{"formula": "β-silicon nitride", "case": "Mg incorporated on the Si sublattice neighboring P incorporated on the Si sublattice, charge 0, spin 1/2, about C1 symmetry, nucleus: N with 3 Si at 1.74 to 1.77 Å, 2.81 Å from the atom with the most spin", "xc": "hybrid DFT (HSE06)", "integrated p spin density inside the atomic PAW sphere [electrons]": 0.076}
{"formula": "monoclinic ZrO2", "sg": "P21/c", "case": "Ga on Zr's site, charge +2, spin 3/2, about C1 symmetry, nucleus: O with 1 Ga at 1.92 Å and 3 Zr at 2.22 to 2.47 Å, 3.25 Å from the atom with the most spin", "xc": "hybrid DFT (HSE06)", "remark": "a lower, rearranged state exists", "integrated p spin density inside the atomic PAW sphere [electrons]": 0.044}
{"formula": "magnesia (MgO)", "sg": "Fm-3m", "case": "B incorporated on the Mg sublattice neighboring F incorporated on the O sublattice, charge -1, spin 1/2, about Cs symmetry, nucleus: O with 6 Mg at 2.09 to 2.13 Å, 3.02 Å from the atom with the most spin, mean of 2 alike", "xc": "hybrid DFT (HSE06)", "integrated p spin density inside the atomic PAW sphere [electrons]": 0.006}
{"formula": "α-aluminium oxide", "case": "Zn incorporated on the Al sublattice neighboring a vacant Al site, charge -1, spin 3/2, about C1 symmetry, nucleus: O with 4 Al at 1.86 to 2.07 Å, 4.86 Å from the atom with the most spin", "xc": "hybrid DFT (HSE06)", "remark": "the ground state is unsure", "integrated p spin density inside the atomic PAW sphere [electrons]": 0.124}